1. zinc indium gallium oxide ZnInGaO4 [R3m], B-for-Zn substitution, ordered model, q = +1, n_def = 1×10²⁰ cm⁻³, without phonon-carrier scattering: PBEsol (partly with r²SCAN force constants) + T-matrix and Boltzmann transport (remark: the same calculation in r2SCAN missed its lab check on dopants that give free carriers; the defect's scattering is probably a little low; the real, disordered material conducts heat much less well) mean phonon-defect scattering rate from the force-constant change alone (0.5 THz) 0.027 ns⁻¹, mean phonon-defect scattering rate from the force-constant change alone (1 THz) 0.52 ns⁻¹, mean phonon-defect scattering rate from the force-constant change alone (1.5 THz) 4.1 ns⁻¹, mean phonon-defect scattering rate from the force-constant change alone (2 THz) 46 ns⁻¹, mean phonon-defect scattering rate from the force-constant change alone (3 THz) 65 ns⁻¹, mean phonon-defect scattering rate from the force-constant change alone (4 THz) 93 ns⁻¹
2. the reaction SiH2I* → SiH2* + I* on Si-terminated tetragonal WSi2(112): RPBE//rev-vdW-DF2 (remark: not checked against measurements) reaction energy (each species adsorbed separately) -0.45 eV
3. bare Cu(111), reaction HfCl4 → HfCl3* + Cl*, 0.88 nm² cell, gas at 10 Pa: transition-state theory on rev-vdW-DF2//r²SCAN+rVV10 (remark: this method missed its lab check on sticking probabilities; the product can fall back, so it assumes a further step that takes 1 s) log10 of the net rate per site in s⁻¹, ignoring competing reactions (150 °C) -4.6, log10 of the net rate per site in s⁻¹, ignoring competing reactions (250 °C) -6.1, log10 of the net rate per site in s⁻¹, ignoring competing reactions (350 °C) -7.0, log10 of the net rate per site in s⁻¹, ignoring competing reactions (450 °C) -7.7
4. rutile-phase TiO2 with 1 substitutional Ge on the Ti sublattice per 8-formula-unit supercell, fully strained epitaxial (101) film on SnO2, P1 phase, ideal rutile axes, monodomain, T = 0 K, fixed strain: r²SCAN+rVV10 with PBEsol's Born charges and ε∞ (remark: this method missed its lab check; the cell is polar, so this may be a frozen ferroelectric's response; r2SCAN+rVV10 missed a lab check of how strain shifts anatase's soft mode; undoped rutile TiO2 comes out much too soft) polarization induced by 1 MV/cm (normal to the film, in the softer sense) 6.39 μC/cm², energy density stored at 1 MV/cm (normal to the film, in the softer sense) 3.25 J/cm³
5. amorphous In-Ga-Zn oxide (In:Ga:Zn = 3:1:2), O atom (bonded to 1 In, 1 Ga and 2 Zn at 1.87 to 2.17 Å), defect-free, quenched sample 1: LAK on r²SCAN geometries (remark: such values missed their lab check; a learned potential made the glass) quadrupole coupling C_Q of ¹⁷O -2.98 MHz
6. amorphous In-Ga-Zn-O (In:Ga:Zn = 4:2:3), O atom (of a hydroxyl; neighbours In at 2.24 Å (which has 5 O), In at 2.26 Å (6 O), In at 2.32 Å (6 O); H at 0.984 Å; 0.98 Å from the defect) at interstitial H (charge -1; as a hydroxyl; nearest metals In at 2.3 Å, Zn at 2.5 Å, In at 2.6 Å, Zn at 2.8 Å and In at 2.9 Å): HSE06 on r²SCAN geometries (remark: such values missed their lab check; a learned potential made the glass; metals trap two of the electrons, and in HSE06 such forms are almost never as stable as charge +1; includes a lasting rearrangement of the glass) quadrupole coupling C_Q of ¹⁷O -5.20 MHz, field-gradient asymmetry η 0.26
7. non-crystalline In-Ga oxide of metal composition In:Ga = 1:5, O atom (bonded to 1 In and 2 Ga; 2.35 Å from the defect) at an O vacancy (charge +2; the missing O was bonded to 3 Ga; nearest metals Ga at 1.7 Å, Ga at 2.1 Å, Ga at 2.2 Å, Ga at 2.4 Å and Ga at 3.2 Å): DFT (r2SCAN) (remark: not checked against measurements; a learned potential made the glass; without the cell's charged background, about 0.2 eV higher per unit of positive charge; with the core hole its sign may differ) initial-state O 1s binding-energy shift (relative to its element's mean in the defect-free film) -0.07 eV, initial-state O 1s binding-energy shift (relative to the same atom without the defect) 0.04 eV
8. quartz (SiO2) [P3_221], O-site vacancy, spin-polarized, total moment 0 μB at charge state +2 and 1 μB at charge state +1: hybrid DFT (HSE06) (remark: one charge is never the lowest (negative U); the carrier changes its orbital on the way; one vibration describes it poorly; such barriers missed their lab check, and real ones can be far lower) classical capture barrier from the configuration-coordinate curves (hole capture at charge +1) 0.18 eV, Marcus capture barrier (hole capture at charge +1) 0.05 eV
9. a-Si3N4 surface bearing 4.3 NH2 groups and 4.3 NH groups per nm², reaction Ru(PhEt)(Et-chd) → Ru(PhEt)* + Et-chd (Ru(PhEt)(Et-chd) = (1-ethyl-1,4-cyclohexadiene)(ethylbenzene)ruthenium) at a full inhibitor layer of butanal (bound by butanal → C4H8O*; 0.9 per nm²), cell footprint 1.16 nm²: r²SCAN+rVV10 (remark: not checked against measurements; its edge-sharing tetrahedra may be unusually reactive; one patch of a glass that a learned potential made; the slab has a lower form) reaction energy (from the separated reactants to the separated products) 1.93 eV
10. c-Si, Li interstitial defect next to Al at a substitutional site, charge 0, atom: Li with 1 Al at 2.44 Å and 9 Si at 2.48 to 2.78 Å, part of the defect: r²SCAN ΔSCF (remark: such values missed their lab check, which had only other elements; one k-point can split like atoms by about 0.3 eV) core-level Li 1s binding-energy shift (relative to interstitial Li at charge +1) -0.52 eV, initial-state part of the Li 1s shift (relative to interstitial Li at charge +1) -0.51 eV, final-state (screening) part of the Li 1s shift (relative to interstitial Li at charge +1) -0.01 eV
11. gas-phase dissociative ionization e⁻ + AlMe(nBu) → AlMe + nBu⁺ (rearranged) + 2 e⁻: CCSD(T)//ωB97X-D3(BJ) (remark: not checked against measurements) thermochemical threshold energy at 0 K 8.77 eV
12. reaction H2O2 + SiH(SiH3)3 → Si(OOH)(SiH3)3 + H2 in aqueous solution, undissociated solutes at 1 mol L⁻¹ in pure water, no explicit solvent molecules: DLPNO-CCSD(T)/CBS//B3LYP-D4 plus ωB97M-V/SMD solvation (remark: checked against only a few measurements) Gibbs energy of reaction at 25 °C -20.1 kJ/mol
13. gas-phase dissociation GaMe(nBu)⁺ → GaMe + nBu⁺ (rearranged): ωB97M-V//ωB97X-D3(BJ) (remark: not checked against measurements) dissociation energy at 0 K 2.61 eV
14. BN [F-43m], H on N's site, charge +1, 1 unpaired electron, no free-carrier scattering, 1e20 defects/cm³: HSE06 (partly with r²SCAN force constants) + T-matrix and Boltzmann transport (remark: the same calculation in r2SCAN missed its lab check on dopants that give free carriers; the defect's scattering is probably a little low; leaves out scattering by the defect's spin or reorientation; from a small supercell, whose images affect the defect strongly) mean phonon-defect scattering rate (3 THz) 1.1 ns⁻¹, mean phonon-defect scattering rate (4 THz) 4.0 ns⁻¹, mean phonon-defect scattering rate (6 THz) 33 ns⁻¹, mean phonon-defect scattering rate (8 THz) 180 ns⁻¹, mean phonon-defect scattering rate (12 THz) 270 ns⁻¹, mean phonon-defect scattering rate (16 THz) 180 ns⁻¹
15. bare RuAl(110), Si atom (in C2H6Si; bonded to 2 C, and to 2 Ru of the surface) of reacted SiMe3Cl (split into C2H6Si (on Ru), CH3 (on Ru) and Cl (on Al and Ru)), coverage 1.00 per nm²: r²SCAN ΔSCF on r²SCAN+rVV10 geometries (remark: its lab check passed, but had no case like this; other products may be lower) core-level Si 2p3/2 binding energy (from the Fermi level, calibrated to one measured line) 99.08 eV
16. direct dissociation of CN* to adsorbed C and adsorbed N over Ru(0001): RPBE//rev-vdW-DF2 (remark: the barrier may be too low, as DFT didn't follow the whole path) activation barrier from the adsorbed reactant 1.45 eV
17. bare molybdenum(110), reaction C6H6N* + H2O → aniline + OH* at a full inhibitor layer of aniline (bound by aniline → C6H6N* + ½ H2; 2.6 per nm²), lateral cell area 1.54 nm², under 10 Pa of gas: transition-state theory on rev-vdW-DF2//r²SCAN+rVV10 (remark: r2SCAN+rVV10 missed its lab check on layers' densities and losses; the loss may only thin the layer) log10 of the net rate per site in s⁻¹, ignoring competing reactions (150 °C) -15.4, log10 of the net rate per site in s⁻¹, ignoring competing reactions (250 °C) -11.0, log10 of the net rate per site in s⁻¹, ignoring competing reactions (350 °C) -8.5, log10 of the net rate per site in s⁻¹, ignoring competing reactions (450 °C) -7.2
18. gaseous Si(OH)2(OMe)2, name: dihydroxydimethoxysilane: ωB97X-D3(BJ) Hirshfeld charge on the Si atom 0.56 e, Hirshfeld charge on each hydroxo ligand -0.14 e, Hirshfeld charge on each methoxo ligand -0.14 e
19. gas-phase reaction Al(CH3)2Br → Al(CH2)Br + CH4: r²SCAN+rVV10//PBE0-D3(BJ) (remark: not checked against measurements) reaction enthalpy at 298 K 287.2 kJ/mol
20. TiN(100) (clean surface), inhibitor layer of methanethiol (bound by MeSH → CH3S* + ½ H2), cell footprint 1.78 nm²: rev-vdW-DF2//r²SCAN+rVV10 (remark: r2SCAN+rVV10 missed its lab check on layers' densities and losses; its electronic state is in doubt) saturation coverage (until sites run out or further molecules gain over 0.9 eV less than the first) 6.2 molecules per nm²
21. ion-pair production in the gas phase (e + TaHCl2 → TaCl2⁺ + H⁻ + e): ωB97M-V//ωB97X-D3(BJ) (remark: not checked against measurements) thermochemical threshold energy at 0 K 10.11 eV
22. an isolated pair of neutral Rb and I atoms, lowest electronic state found, head-on collision, by centre-of-mass energy: scalar-relativistic ωB97M-V (remark: not checked against measurements) distance of closest approach (at 1000 eV) 0.699 Å, distance of closest approach (at 3000 eV) 0.4899 Å
23. dimerized Si0.5Ge0.5(100)-(2×1) with all dimer atoms singly capped by hydrogen, etch step (*Ge)(*GeH)(*Si)Si(OH) + H2O(g) → (*GeH)(*Si)Si(OH)2 + *GeH (H2O breaking the Si-Ge back bond), Si site, nearest neighbors before the step: O 1.66 Å, Si 2.36 Å, Ge 2.40 Å, Ge 2.47 Å, bond broken: 2.40 Å, cell area: 1.22 nm²: transition-state theory on r²SCAN+rVV10 (remark: this method missed its lab check on barriers; one random arrangement of the alloy) log10 of the rate of crossing the barrier in s⁻¹ (from the gas at 1 Torr, per free site, 25 °C) -14.3, log10 of the rate of crossing the barrier in s⁻¹ (from the gas at 1 Torr, per free site, 250 °C) -7.5, log10 of the rate of crossing the barrier in s⁻¹ (from the gas at 1 Torr, per free site, 600 °C) -3.8, log10 of the rate constant of crossing the barrier in s⁻¹ (from the adsorbed state, 25 °C) -12.6, log10 of the rate constant of crossing the barrier in s⁻¹ (from the adsorbed state, 250 °C) -2.5, log10 of the rate constant of crossing the barrier in s⁻¹ (from the adsorbed state, 600 °C) 2.9
24. atomic H adsorbed on fluorinated rutile GeO2(110), with 5.6 terminal F and 5.6 bridging F per nm², at an adsorbate coverage of 0.93 per square nanometre: RPBE-D3//r²SCAN+rVV10 (remark: not checked against measurements; a self-trapped state could be lower; the gap nearly closes, so it's sensitive to the cell and method; depends on the slab's thickness) adsorption energy (negative if bound) -2.32 eV, adsorption energy (against half a free H2 molecule) -0.03 eV